With G₀W₀@r2SCAN, with the vacuum from r2SCAN, we obtain for the (10-14) surface plane of rhombohedral ScNaS₂ (R-3m, no. 166) an ionisation energy by G0W0 of 6.31 eV and an electron affinity by G0W0 of 2.86 eV.